Simulation summary

orthorhombic Pu (#70), (010) surface, t_film = 12.4 Å; hybrid DFT (HSE06); work function: 3.27 eV
orthorhombic Ti2Al (#62), (001) surface, t_film = 12.6 Å; HSEsol; work function: 3.79 eV
orthorhombic V4NiGa (#65), (010) surface, t_film = 12.4 Å; hybrid DFT (HSE06); work function: 4.99 eV
rhombohedral MoPd4 (#166), (10-11) surface, t_film = 9.5 Å; DFT (PBEsol); work function: 4.82 eV
Sc2CoGa, film, in (110) orientation,, roughly 9 Å in thickness, outermost Ga sites occupied by Ru; DFT (r2SCAN) (remark: doubtful); work function: 3.80 eV
monoclinic ZrTe2 (#12), (110) surface, t_film = 10.7 Å; TM; work function: 4.39 eV
orthorhombic Au3In (#59), (001) surface, t_film = 10.3 Å; DFT (r2SCAN); work function: 4.88 eV
orthorhombic Fe4PtNi (#47), (110) surface, t_film = 4.2 Å; HSE12s (remark: doubtful); work function: 4.37 eV
Pd4Si, film, in (101) orientation,, thickness: approx. 9 Å; DFT (r2SCAN); work function: 4.76 eV
LaTi2Ga4, (100) film, about 14 Å thick (on the ordered crystal's own axes), with In for the outermost Ga; AM05; work function: 3.84 eV
tetragonal FePt4Pd (#123), (110) surface, t_film = 7.7 Å; DFT (r2SCAN); work function: 5.21 eV
GdCu (Pm-3m), (110) surface, 12.2 Å film; HSEsol; work function: 3.16 eV